| Compound | System | Theory | Result |
|---|---|---|---|
| reactant complex of the gas-phase reaction Ru(cyclo[CHCHCHCHN])(EtCp) + Si(NH2)4 → Ru(NHSi(NH2)3)(EtCp) + cyclo[CHCHCHCHNH] | singlet; second reactant: a molecular model of an amino group; surface modeled: silicon nitride | ωB97X-D3(BJ) | Ru-N distance (bond that the reaction breaks) 2.17 Å; Ru-N Mayer bond order (bond that the reaction breaks) 0.42; H-N distance (bond that the reaction breaks) 1.01 Å; H-N Mayer bond order (bond that the reaction breaks) 0.92; Ru-N distance (bond that the reaction forms) 4.07 Å; Ru-N Mayer bond order (bond that the reaction forms) 0.00 |
| gas-phase reaction RuCp2 + Si(NH2)4 → Ru(NH2)Cp + Si(NH2)3(cyclo[CHCHCHCHCH]) | second reactant: a molecular model of an amino group; surface modeled: silicon nitride | ωB97X-D3(BJ) | Ru-N distance (new bond in the first product) 1.90 Å; Ru-N Mayer bond order (new bond in the first product) 0.90; Hirshfeld charge on the Ru in the first product 0.33 e; Si-C distance (new bond in the second product) 1.91 Å; Si-C Mayer bond order (new bond in the second product) 0.92; Hirshfeld charge on the Si in the second product 0.45 e |